Computed values

1. α-Al2O3 [R-3c]: r2SCAN vibrational frequency with the highest IR intensity 570 1/cm, maximum IR mode intensity 1673 km/mol, total integrated IR intensity 4098 km/mol, wavenumber of the highest-lying longitudinal polar phonon 906 1/cm
2. Lu5O12Y3 [I212121]: r2SCAN vibrational frequency with the highest IR intensity 280 1/cm, maximum IR mode intensity 2230 km/mol, total integrated IR intensity 15496 km/mol, wavenumber of the highest-lying longitudinal polar phonon 621 1/cm
3. AlCu4Ga3Se8 [P1]: r2SCAN vibrational frequency with the highest IR intensity 344 1/cm, maximum IR mode intensity 331 km/mol, total integrated IR intensity 2785 km/mol, wavenumber of the highest-lying longitudinal polar phonon 363 1/cm
4. NbNi2ScSn2 [R3m]: r2SCAN vibrational frequency with the highest IR intensity 250 1/cm, maximum IR mode intensity 834 km/mol, total integrated IR intensity 2121 km/mol, wavenumber of the highest-lying longitudinal polar phonon 280 1/cm
5. tetradymite (Bi2Te2S) [R-3m]: r²SCAN+rVV10 and r²SCAN vibrational frequency with the highest IR intensity 80 1/cm, maximum IR mode intensity 2194 km/mol, total integrated IR intensity 3774 km/mol, wavenumber of the highest-lying longitudinal polar phonon 228 1/cm
6. MnNi2O6Sn [R3]: r²SCAN+U and HSE06 vibrational frequency with the highest IR intensity 491 1/cm, maximum IR mode intensity 2038 km/mol, total integrated IR intensity 7876 km/mol, wavenumber of the highest-lying longitudinal polar phonon 709 1/cm
7. thiospinel CoRh2S4: r²SCAN and HSE06 vibrational frequency with the highest IR intensity 329 1/cm, maximum IR mode intensity 750 km/mol, total integrated IR intensity 1086 km/mol, wavenumber of the highest-lying longitudinal polar phonon 353 1/cm
8. Fe2SSe3 [Pm]: r2SCAN vibrational frequency with the highest IR intensity 342 1/cm, maximum IR mode intensity 685 km/mol, total integrated IR intensity 2621 km/mol, wavenumber of the highest-lying longitudinal polar phonon 395 1/cm